compound; case; theory; remark; separation between the Si under attack and the departing O [Å]; internuclear distance r between the attacked silicon and the bromine of the attacking molecule [Å]; separation between the incoming molecule's Br and the transferred H [Å]; interatomic distance between the departing O and the migrating H [Å]
amorphous SiO2 with one OH group per six Si atoms (Si36O75H6 model); reaction Si-O + HBr → Si-Br + H-O of one molecule with one Si-O bond, product of attack on a representative 1.59 Å Si–O bond, attacked Si initially coordinated by 4 O, leaving O by 2 Si at 172° to that bond; r2SCAN+rVV10; "the glass is a bond-switching model; the attacked bond doesn't fully break"; 1.82; 2.41; 3.79; 0.98